Computed values

Task: estimate the DFT-r2SCAN result for a two-dimensional crystal of MoSTe (uniaxial strain of +1% parallel to the shortest primitive vector).
Answer: hole effective mass m<sub>h</sub>* harmonically averaged over directions 3.087 m_0, E<sub>strain</sub> 1.016 meV atom⁻¹ and σ<sub>2D</sub> (uniaxial, tensile positive) 0.991 N/m

Q: What does DFT-PBE give for a sheet of AgInI2 (+1.6% uniaxial strain along a shortest lattice vector) (remark: doubtful)?
A: The hole effective mass m<sub>h</sub>* harmonically averaged over directions is 0.934 m_0.

Q: What does DFT-PBEsol give for hexagonal Mo<sub>3</sub>WSe<sub>2</sub>Te<sub>6</sub> [P-6m2, no. 187]?
A: The hole effective mass m<sub>h</sub>* harmonically averaged over directions is 1.389 m_0.

Q: What does PBE+D3(BJ) give for Zn4Sn2SiGeO12 [R3]?
A: The hole effective mass m<sub>h</sub>* harmonically averaged over directions is 2.597 m_0.

Q: What does revPBE give for tetragonal ZrGeO<sub>4</sub> [I4<sub>1</sub>/a, no. 88] (remark: doubtful)?
A: The hole effective mass m<sub>h</sub>* harmonically averaged over directions is 1.592 m_0.

Task: estimate the GLLB-SC result for HfSn3O8 [I-42m].
Answer: hole effective mass m<sub>h</sub>* harmonically averaged over directions 1.522 m_0

Q: What does DFT-PBE give for trigonal Cd<sub>4</sub>S<sub>3</sub>Se [P3m1, no. 156] (biaxially strained by -0.5% in the (0001) plane)?
A: The hole effective mass m<sub>h</sub>* harmonically averaged over directions is 0.313 m_0, the E<sub>strain</sub> is 0.529 meV atom⁻¹ and the average in-plane stress (σ<sub>xx</sub> + σ<sub>yy</sub>)/2 (tensile > 0) is -0.434 GPa.

Task: estimate the DFT-r2SCAN result for rhombohedral SnMgO<sub>3</sub> [R32, no. 155] (remark: doubtful).
Answer: hole effective mass m<sub>h</sub>* harmonically averaged over directions 2.190 m_0

Q: What does DFT-PBE give for rhombohedral VTaLiNaO<sub>6</sub> [R3, no. 146] (biaxially strained by +2.4% in the (11-20) plane)?
A: The hole effective mass m<sub>h</sub>* harmonically averaged over directions is 3.394 m_0.

Q: What does DFT-PBE give for monoclinic Al<sub>2</sub>GaScN<sub>4</sub> [Pm, no. 6] (under biaxial strain of +1.6% in the (001) plane, other dimensions fixed)?
A: The hole effective mass m<sub>h</sub>* harmonically averaged over directions is 3.530 m_0, the E<sub>strain</sub> is 6.922 meV atom⁻¹ and the average in-plane stress (σ<sub>xx</sub> + σ<sub>yy</sub>)/2 (tensile > 0) is 5.829 GPa.

Q: What does DFT-PBEsol give for Ga2AlSb3 [P63mc] (remark: doubtful: the gap is so narrow that the bands may be inverted)?
A: The hole effective mass m<sub>h</sub>* harmonically averaged over directions is 0.055 m_0.

Task: estimate the DFT-r2SCAN result for vacancy-ordered double perovskite PtCs<sub>2</sub>I<sub>6</sub> (under biaxial strain of +2.4% in the (111) plane, other dimensions fixed) (remark: doubtful).
Answer: hole effective mass m<sub>h</sub>* harmonically averaged over directions 1.079 m_0